Simulation summary

Crystal & Space group & Case & Theory & Remark & Defect formation enthalpy ΔH$_{f}$ [eV] \\
\hline
hexagonal CuZn$_{15}$ & P-6m2, hexagonal & neutral $\mathrm{O_{i}}$, Zn-rich case, periodic cell with 48 atoms & WC & doubtful: it includes the strain energy of another functional's geometry & -1.7 \\
rhombohedral MgZr$_{2}$N & R3m, rhombohedral & neutral $\mathrm{O_{i}}$, 28-atom supercell, referenced to the pure elements & SevenNet-l3i5 (machine-learned potential) & - & -4.7 \\
trigonal Hf$_{2}$ZrSn$_{2}$Se$_{10}$ & P-3m1, trigonal & neutral $\mathrm{Zr_{Sn}}$, 45-atom supercell, referenced to the pure elements & r²SCAN+rVV10 & doubtful: it includes the strain energy of another functional's geometry & -2.7 \\
orthorhombic RhCoNi$_{4}$Al$_{6}$ & Pmm2, orthorhombic & neutral $\mathrm{V_{Ni}}$ (site 4 of 4), 24-atom supercell, referenced to the pure elements & PBEsol & - & 1.1 \\
monoclinic Pd$_{5}$CuAl$_{6}$ & P2/m, monoclinic & neutral $\mathrm{O_{i}}$, 24-atom supercell, referenced to the pure elements & PBEsol & - & -1.5 \\
orthorhombic Ga$_{3}$NAs$_{2}$ & Pmm2, orthorhombic & neutral $\mathrm{V_{As}}$ (site 1 of 3), 24-atom supercell, referenced to the pure elements & r2SCAN & - & 2.6 \\
tetragonal Cd$_{3}$Zn$_{2}$Te$_{5}$ & I-4m2, tetragonal & neutral $\mathrm{V_{Cd}}$ (site 1 of 2), 30-atom supercell, referenced to the pure elements & optB88-vdW & doubtful: it includes the strain energy of another functional's geometry & 2.1 \\
ZrRuPdGa & I-4m2 & neutral Ru-on-Pd antisite, 32-atom cell, from the pure elements & r²SCAN+rVV10 & - & 0.2 \\
orthorhombic BaSc$_{2}$HfO$_{6}$ & Pmc2$_{1}$, orthorhombic & neutral $\mathrm{V_{Sc}}$, 40-atom supercell, referenced to the pure elements & r²SCAN+D3(BJ) & doubtful: it includes the strain energy of another functional's geometry & 13.1 \\
orthorhombic V$_{13}$Cr$_{3}$ & Amm2, orthorhombic & neutral $\mathrm{Va_{V}}$ (site 5 of 7), Cr-rich case, periodic cell with 32 atoms & HSE06 & doubtful: it includes the strain energy of another functional's geometry & 3.3 \\
TaMn2S6 & C2/m & neutral H interstitial, 27-atom cell, from the pure elements & rVV10 & - & 0.2 \\
tetragonal Ir$_{4}$Ni$_{5}$ & I4/mmm, tetragonal & neutral $\mathrm{V_{Ir}}$, Ni-rich case, periodic cell with 27 atoms & LDA & doubtful: it includes the strain energy of another functional's geometry & 3.0 \\